With harmonic transition-state theory on r2SCAN+rVV10//rev-vdW-DF2, we obtain for H2* → 2 H* on C2H5-precovered Ru(0001) (5.9 C2H5/nm²) (1.02 nm² surface supercell) (remark: the same calculation in rev-vdW-DF2 missed its lab check on clean surfaces' barriers; any barrier to entering the layer is left out; no saddle, as the path falls straight to the products) a log10 of the reaction probability per collision from the gas (300 °C, if the layer doesn't block it) of 0.0. Calculations on (CH3)2NNH2* dissociation into N(CH3)2* and NH2* on Cl-precovered Rh(111) (6.0 Cl/nm²) (1.01 nm² surface supercell) with harmonic transition-state theory on RPBE//rev-vdW-DF2 (remark: the layer rearranges into a higher form than its reference, and a lower one may exist; any barrier to entering the layer is left out; may be too fast, as any rise to the separated fragments isn't counted) yield a log10 of the reaction probability per collision from the gas (300 °C, if the layer doesn't block it) of -11.4.